We ran r²SCAN-D4//ωB97X-D3(BJ) on gaseous AlH(iPr) (name: hydrido(isopropyl)aluminium) and found that its IE_ad is 6.59 eV.
When the reaction Ru(EtCp)2 → C14H17Ru* + H* (by C-H scission; Ru(EtCp)2 = bis(ethylcyclopentadienyl)ruthenium) at a full inhibitor layer of 1-hexyne (bound by BuCCH → C6H9* + ½ H2; 6.1 per nm²), less one molecule per cell, on bare Cu(111) (1.48 nm² cell) is calculated with r²SCAN+rVV10 (remark: the inhibitors move aside, over an unknown barrier), the Bader atomic charge of the Cu atom taking part in the reaction, at the transition state is 0.19 e, the Bader atomic charge of the C atom taking part in the reaction, at the transition state is -0.20 e and the Bader atomic charge of the H atom taking part in the reaction, at the transition state is -0.14 e.